1. gaseous MnCl: ωB97M(2)//PBE0-D3(BJ) energy of the broken-symmetry quintet relative to the septet 51.6 kJ/mol